## PtAg₃ (#221), [001] axis strained uniaxially by +2%
vdW-DF2 results
remark: without LO-TO splitting
top zone-centre optical mode: 141 cm-1

## Ir3ZnGa2 (P4/mmm)
HSE12s results
calculated VBM–CBM gap: 0.00 eV

## CaNiC (P42/mmc)
DFT (PBEsol) results
formation energy from the elements: 0.01 eV atom⁻¹

## LiAgRuH₆ (#187)
DFT-LDA results
remark: doubtful: it includes the strain energy of another functional's geometry
formation energy from the elements: 0.09 eV atom⁻¹